Calculated properties

- LiYS$_2$ (No. 141): HSE06 V/N 20.5 A^3/atom
- lutetium tungstate (No. 15): PET-OMAD-S (machine-learned potential) V/N 13.1 A^3/atom
- Ca2CuSb (I4/mmm): optB88-vdW V/N 25.5 A^3/atom
- FeZn2 (I4/mmm): MACE-MPA-0 (machine-learned potential) V/N 13.2 A^3/atom
- β-PtAl: SCAN V/N 13.9 A^3/atom
- In$_4$BiSb$_3$ (No. 215): GAM V/N 39.8 A^3/atom
- CsMgAgS2 (Cmme): r2SCAN V/N 27.6 A^3/atom
- RbIn$_3$ (No. 119): PBEsol V/N 34.2 A^3/atom
- Mg2La3In (P4/mmm): PET-MAD-S 1.6 (machine-learned potential) V/N 31.4 A^3/atom
- CoNiZn2 (Fm-3m): PET-OMat-S (machine-learned potential) V/N 11.9 A^3/atom
- CmCd$_3$O$_4$ (No. 221): HSEsol V/N 13.9 A^3/atom
- Hf$_3$NbN$_4$ (No. 166): PBEsol V/N 11.2 A^3/atom